Computed values

r2SCAN run on tetragonal In4AsSe3 [I4/mmm, #139] finished: spread of the superconducting gap over the Fermi surface in r2SCAN, with any correction for spin-orbit coupling = 35 %, London penetration depth without defects in r2SCAN, with any correction for spin-orbit coupling = 42 nm, coherence length without defects in r2SCAN, with any correction for spin-orbit coupling = 235 nm, product of λ and the phonons' mean square energy in r2SCAN, with any correction for spin-orbit coupling = 109 meV², logarithmic mean energy of the phonons that couple in r2SCAN, with any correction for spin-orbit coupling = 11.2 meV
r2SCAN run on monoclinic Ti8ON3 [C2/m, #12] finished: spread of the superconducting gap over the Fermi surface in r2SCAN, with any correction for spin-orbit coupling = 32 %, London penetration depth without defects = 80 nm, coherence length without defects in r2SCAN, with any correction for spin-orbit coupling = 19 nm, product of λ and the phonons' mean square energy in r2SCAN, with any correction for spin-orbit coupling = 900 meV², logarithmic mean energy of the phonons that couple in r2SCAN, with any correction for spin-orbit coupling = 25.9 meV
r2SCAN run on rhombohedral PrZrN2 [R-3m, #166] finished: spread of the superconducting gap over the Fermi surface in r2SCAN, with any correction for spin-orbit coupling = 39 %, London penetration depth without defects in r2SCAN, with any correction for spin-orbit coupling = 43 nm, coherence length without defects in r2SCAN, with any correction for spin-orbit coupling = 221 nm, product of λ and the phonons' mean square energy in r2SCAN, with any correction for spin-orbit coupling = 806 meV², logarithmic mean energy of the phonons that couple = 29.7 meV
r2SCAN run on monoclinic In3S4 [C2/m, #12] finished: spread of the superconducting gap over the Fermi surface in r2SCAN, with any correction for spin-orbit coupling = 29 %, London penetration depth without defects in r2SCAN, with any correction for spin-orbit coupling = 75 nm, coherence length without defects in r2SCAN, with any correction for spin-orbit coupling = 213 nm, product of λ and the phonons' mean square energy in r2SCAN, with any correction for spin-orbit coupling = 210 meV², logarithmic mean energy of the phonons that couple in r2SCAN, with any correction for spin-orbit coupling = 14.7 meV
r2SCAN run on orthorhombic TiNb4Mo3 [Pmmm, #47] finished: spread of the superconducting gap over the Fermi surface in r2SCAN, with any correction for spin-orbit coupling = 59 %, London penetration depth without defects in r2SCAN, with any correction for spin-orbit coupling = 43 nm, coherence length without defects in r2SCAN, with any correction for spin-orbit coupling = 87 nm, product of λ and the phonons' mean square energy in r2SCAN, with any correction for spin-orbit coupling = 283 meV², logarithmic mean energy of the phonons that couple in r2SCAN, with any correction for spin-orbit coupling = 18.1 meV
r2SCAN run on TiN finished: spread of the superconducting gap over the Fermi surface in r2SCAN, with any correction for spin-orbit coupling = 36 %, London penetration depth without defects = 33 nm, coherence length without defects in r2SCAN, with any correction for spin-orbit coupling = 49 nm, product of λ and the phonons' mean square energy in r2SCAN, with any correction for spin-orbit coupling = 1271 meV², logarithmic mean energy of the phonons that couple in r2SCAN, with any correction for spin-orbit coupling = 33.6 meV
r2SCAN run on rock-salt ScSe [Fm-3m] finished: spread of the superconducting gap over the Fermi surface in r2SCAN, with any correction for spin-orbit coupling = 62 %, London penetration depth without defects = 51 nm, coherence length without defects in r2SCAN, with any correction for spin-orbit coupling = 31 nm, logarithmic mean energy of the phonons that couple in r2SCAN, with any correction for spin-orbit coupling = 8.0 meV
r2SCAN run on cubic Ti3AlC4 [Pm-3m, #221] finished: spread of the superconducting gap over the Fermi surface in r2SCAN, with any correction for spin-orbit coupling = 27 %, London penetration depth without defects in r2SCAN, with any correction for spin-orbit coupling = 50 nm, coherence length without defects in r2SCAN, with any correction for spin-orbit coupling = 463 nm, product of λ and the phonons' mean square energy in r2SCAN, with any correction for spin-orbit coupling = 981 meV², logarithmic mean energy of the phonons that couple in r2SCAN, with any correction for spin-orbit coupling = 40.7 meV, thermodynamic critical field at 0 K = 11 mT
r2SCAN run on Sc5Ru3 [P63/mcm] finished: spread of the superconducting gap over the Fermi surface in r2SCAN, with any correction for spin-orbit coupling = 38 %, London penetration depth without defects in r2SCAN, with any correction for spin-orbit coupling = 92 nm, coherence length without defects in r2SCAN, with any correction for spin-orbit coupling = 116 nm, product of λ and the phonons' mean square energy in r2SCAN, with any correction for spin-orbit coupling = 143 meV², logarithmic mean energy of the phonons that couple = 12.8 meV
r2SCAN run on rhombohedral ZrNb3C4 [R-3m, #166] finished: spread of the superconducting gap over the Fermi surface in r2SCAN, with any correction for spin-orbit coupling = 31 %, London penetration depth without defects in r2SCAN, with any correction for spin-orbit coupling = 49 nm, coherence length without defects in r2SCAN, with any correction for spin-orbit coupling = 32 nm, product of λ and the phonons' mean square energy in r2SCAN, with any correction for spin-orbit coupling = 1369 meV², logarithmic mean energy of the phonons that couple = 26.5 meV
r2SCAN run on hexagonal Ti2InN [P63/mmc, #194] finished: spread of the superconducting gap over the Fermi surface in r2SCAN, with any correction for spin-orbit coupling = 119 %, London penetration depth without defects in r2SCAN, with any correction for spin-orbit coupling = 70 nm, coherence length without defects in r2SCAN, with any correction for spin-orbit coupling = 327 nm, product of λ and the phonons' mean square energy in r2SCAN, with any correction for spin-orbit coupling = 537 meV², logarithmic mean energy of the phonons that couple in r2SCAN, with any correction for spin-orbit coupling = 27.7 meV
r2SCAN run on hexagonal Na3BaGe3 [P63/m, #176] finished: spread of the superconducting gap over the Fermi surface in r2SCAN, with any correction for spin-orbit coupling = 53 %, London penetration depth without defects in r2SCAN, with any correction for spin-orbit coupling = 137 nm, coherence length without defects in r2SCAN, with any correction for spin-orbit coupling = 191 nm, product of λ and the phonons' mean square energy in r2SCAN, with any correction for spin-orbit coupling = 108 meV², logarithmic mean energy of the phonons that couple = 12.1 meV
r2SCAN run on InGeO2 [R3m] finished: spread of the superconducting gap over the Fermi surface in r2SCAN, with any correction for spin-orbit coupling = 51 %, London penetration depth without defects in r2SCAN, with any correction for spin-orbit coupling = 76 nm, coherence length without defects in r2SCAN, with any correction for spin-orbit coupling = 34 nm, product of λ and the phonons' mean square energy in r2SCAN, with any correction for spin-orbit coupling = 163 meV², logarithmic mean energy of the phonons that couple in r2SCAN, with any correction for spin-orbit coupling = 5.0 meV
r2SCAN run on rock-salt ZrN [Fm-3m, #225] finished: spread of the superconducting gap over the Fermi surface in r2SCAN, with any correction for spin-orbit coupling = 46 %, London penetration depth without defects in r2SCAN, with any correction for spin-orbit coupling = 30 nm, coherence length without defects in r2SCAN, with any correction for spin-orbit coupling = 56 nm, product of λ and the phonons' mean square energy in r2SCAN, with any correction for spin-orbit coupling = 1221 meV², logarithmic mean energy of the phonons that couple in r2SCAN, with any correction for spin-orbit coupling = 29.4 meV, thermodynamic critical field at 0 K = 149 mT
r2SCAN run on cubic Nb3Ni2Si [Fd-3m, #227] finished: spread of the superconducting gap over the Fermi surface in r2SCAN, with any correction for spin-orbit coupling = 37 %, London penetration depth without defects in r2SCAN, with any correction for spin-orbit coupling = 156 nm, coherence length without defects in r2SCAN, with any correction for spin-orbit coupling = 30 nm, product of λ and the phonons' mean square energy in r2SCAN, with any correction for spin-orbit coupling = 215 meV², logarithmic mean energy of the phonons that couple = 14.1 meV
r2SCAN run on tetragonal PrMo2Si2C [P4/mmm, #123] finished: spread of the superconducting gap over the Fermi surface in r2SCAN, with any correction for spin-orbit coupling = 83 %, London penetration depth without defects in r2SCAN, with any correction for spin-orbit coupling = 67 nm, coherence length without defects in r2SCAN, with any correction for spin-orbit coupling = 45 nm, product of λ and the phonons' mean square energy in r2SCAN, with any correction for spin-orbit coupling = 789 meV², logarithmic mean energy of the phonons that couple = 22.2 meV
r2SCAN run on tetragonal Tc2Si [I4/mmm, #139] finished: spread of the superconducting gap over the Fermi surface in r2SCAN, with any correction for spin-orbit coupling = 60 %, London penetration depth without defects in r2SCAN, with any correction for spin-orbit coupling = 38 nm, coherence length without defects in r2SCAN, with any correction for spin-orbit coupling = 633 nm, product of λ and the phonons' mean square energy in r2SCAN, with any correction for spin-orbit coupling = 353 meV², logarithmic mean energy of the phonons that couple = 25.5 meV
r2SCAN run on MoRu3 [P63/mmc] finished: spread of the superconducting gap over the Fermi surface in r2SCAN, with any correction for spin-orbit coupling = 44 %, London penetration depth without defects in r2SCAN, with any correction for spin-orbit coupling = 43 nm, coherence length without defects in r2SCAN, with any correction for spin-orbit coupling = 42 nm, product of λ and the phonons' mean square energy = 349 meV², logarithmic mean energy of the phonons that couple in r2SCAN, with any correction for spin-orbit coupling = 20.3 meV
r2SCAN run on Ti2VC3 [Immm] finished: spread of the superconducting gap over the Fermi surface in r2SCAN, with any correction for spin-orbit coupling = 60 %, London penetration depth without defects in r2SCAN, with any correction for spin-orbit coupling = 52 nm, coherence length without defects in r2SCAN, with any correction for spin-orbit coupling = 112 nm, product of λ and the phonons' mean square energy in r2SCAN, with any correction for spin-orbit coupling = 1229 meV², logarithmic mean energy of the phonons that couple in r2SCAN, with any correction for spin-orbit coupling = 37.0 meV, thermodynamic critical field at 0 K = 44 mT
r2SCAN run on CaPdSi [P21/c] finished: spread of the superconducting gap over the Fermi surface in r2SCAN, with any correction for spin-orbit coupling = 57 %, London penetration depth without defects in r2SCAN, with any correction for spin-orbit coupling = 84 nm, coherence length without defects in r2SCAN, with any correction for spin-orbit coupling = 293 nm, product of λ and the phonons' mean square energy in r2SCAN, with any correction for spin-orbit coupling = 208 meV², logarithmic mean energy of the phonons that couple in r2SCAN, with any correction for spin-orbit coupling = 14.0 meV
r2SCAN run on monoclinic Sc2Ti2N3 [C2/m, #12] finished: spread of the superconducting gap over the Fermi surface in r2SCAN, with any correction for spin-orbit coupling = 194 %, London penetration depth without defects in r2SCAN, with any correction for spin-orbit coupling = 86 nm, coherence length without defects in r2SCAN, with any correction for spin-orbit coupling = 1769 nm, product of λ and the phonons' mean square energy in r2SCAN, with any correction for spin-orbit coupling = 712 meV², logarithmic mean energy of the phonons that couple in r2SCAN, with any correction for spin-orbit coupling = 40.1 meV
r2SCAN run on tetragonal Sc2TiN3 [I4/mmm, #139] finished: spread of the superconducting gap over the Fermi surface in r2SCAN, with any correction for spin-orbit coupling = 319 %, London penetration depth without defects in r2SCAN, with any correction for spin-orbit coupling = 47 nm, coherence length without defects in r2SCAN, with any correction for spin-orbit coupling = 506 nm, product of λ and the phonons' mean square energy in r2SCAN, with any correction for spin-orbit coupling = 841 meV², logarithmic mean energy of the phonons that couple in r2SCAN, with any correction for spin-orbit coupling = 34.7 meV, depairing current density without defects = 8.8 MA/cm²
r2SCAN run on orthorhombic La2NiN [Cmcm, #63] finished: spread of the superconducting gap over the Fermi surface in r2SCAN, with any correction for spin-orbit coupling = 59 %, London penetration depth without defects in r2SCAN, with any correction for spin-orbit coupling = 72 nm, coherence length without defects in r2SCAN, with any correction for spin-orbit coupling = 240 nm, product of λ and the phonons' mean square energy in r2SCAN, with any correction for spin-orbit coupling = 187 meV², logarithmic mean energy of the phonons that couple in r2SCAN, with any correction for spin-orbit coupling = 13.9 meV
r2SCAN run on cubic ordered Zr0.125Ti0.875N [Fm-3m, #225] finished: spread of the superconducting gap over the Fermi surface in r2SCAN, with any correction for spin-orbit coupling = 35 %, London penetration depth without defects = 37 nm, coherence length without defects in r2SCAN, with any correction for spin-orbit coupling = 38 nm, product of λ and the phonons' mean square energy in r2SCAN, with any correction for spin-orbit coupling = 1243 meV², logarithmic mean energy of the phonons that couple in r2SCAN, with any correction for spin-orbit coupling = 31.2 meV
r2SCAN run on tetragonal Ag3SiS4 [I-42m, #121] finished: spread of the superconducting gap over the Fermi surface in r2SCAN, with any correction for spin-orbit coupling = 25 %, London penetration depth without defects in r2SCAN, with any correction for spin-orbit coupling = 127 nm, coherence length without defects in r2SCAN, with any correction for spin-orbit coupling = 44 nm, product of λ and the phonons' mean square energy in r2SCAN, with any correction for spin-orbit coupling = 334 meV², logarithmic mean energy of the phonons that couple in r2SCAN, with any correction for spin-orbit coupling = 8.9 meV
r2SCAN run on cubic AlTi3N4 [Pm-3m, #221] finished: spread of the superconducting gap over the Fermi surface in r2SCAN, with any correction for spin-orbit coupling = 96 %, London penetration depth without defects in r2SCAN, with any correction for spin-orbit coupling = 39 nm, coherence length without defects in r2SCAN, with any correction for spin-orbit coupling = 52 nm, product of λ and the phonons' mean square energy in r2SCAN, with any correction for spin-orbit coupling = 1119 meV², logarithmic mean energy of the phonons that couple in r2SCAN, with any correction for spin-orbit coupling = 30.6 meV, depairing current density without defects = 129 MA/cm²
r2SCAN run on tetragonal Sc2RhIn [P4/mmm, #123] finished: spread of the superconducting gap over the Fermi surface in r2SCAN, with any correction for spin-orbit coupling = 166 %, London penetration depth without defects in r2SCAN, with any correction for spin-orbit coupling = 61 nm, coherence length without defects in r2SCAN, with any correction for spin-orbit coupling = 193 nm, product of λ and the phonons' mean square energy = 124 meV², logarithmic mean energy of the phonons that couple in r2SCAN, with any correction for spin-orbit coupling = 9.8 meV
r2SCAN run on hexagonal Y3InN2 [P63/mmc, #194] finished: spread of the superconducting gap over the Fermi surface in r2SCAN, with any correction for spin-orbit coupling = 239 %, London penetration depth without defects in r2SCAN, with any correction for spin-orbit coupling = 64 nm, coherence length without defects in r2SCAN, with any correction for spin-orbit coupling = 387 nm, product of λ and the phonons' mean square energy = 249 meV², logarithmic mean energy of the phonons that couple in r2SCAN, with any correction for spin-orbit coupling = 10.1 meV
r2SCAN run on Li5CuAl2 [Pbam] finished: spread of the superconducting gap over the Fermi surface in r2SCAN, with any correction for spin-orbit coupling = 59 %, London penetration depth without defects in r2SCAN, with any correction for spin-orbit coupling = 49 nm, coherence length without defects in r2SCAN, with any correction for spin-orbit coupling = 533 nm, product of λ and the phonons' mean square energy in r2SCAN, with any correction for spin-orbit coupling = 331 meV², logarithmic mean energy of the phonons that couple in r2SCAN, with any correction for spin-orbit coupling = 19.0 meV
r2SCAN run on orthorhombic ordered ScSe0.75S0.25 [Cmmm, #65] finished: spread of the superconducting gap over the Fermi surface in r2SCAN, with any correction for spin-orbit coupling = 76 %, London penetration depth without defects in r2SCAN, with any correction for spin-orbit coupling = 69 nm, coherence length without defects in r2SCAN, with any correction for spin-orbit coupling = 205 nm, product of λ and the phonons' mean square energy in r2SCAN, with any correction for spin-orbit coupling = 191 meV², logarithmic mean energy of the phonons that couple in r2SCAN, with any correction for spin-orbit coupling = 15.3 meV
r2SCAN run on rhombohedral Sc3Ti5N8 [R-3m, #166] finished: spread of the superconducting gap over the Fermi surface in r2SCAN, with any correction for spin-orbit coupling = 61 %, London penetration depth without defects in r2SCAN, with any correction for spin-orbit coupling = 47 nm, coherence length without defects in r2SCAN, with any correction for spin-orbit coupling = 134 nm, product of λ and the phonons' mean square energy in r2SCAN, with any correction for spin-orbit coupling = 1037 meV², logarithmic mean energy of the phonons that couple in r2SCAN, with any correction for spin-orbit coupling = 34.1 meV, depairing current density without defects = 34.7 MA/cm²
r2SCAN run on cubic In3Se4 [Fd-3m, #227] finished: spread of the superconducting gap over the Fermi surface in r2SCAN, with any correction for spin-orbit coupling = 20 %, London penetration depth without defects in r2SCAN, with any correction for spin-orbit coupling = 80 nm, coherence length without defects in r2SCAN, with any correction for spin-orbit coupling = 84 nm, product of λ and the phonons' mean square energy in r2SCAN, with any correction for spin-orbit coupling = 134 meV², logarithmic mean energy of the phonons that couple in r2SCAN, with any correction for spin-orbit coupling = 8.3 meV, depairing current density without defects = 18.8 MA/cm²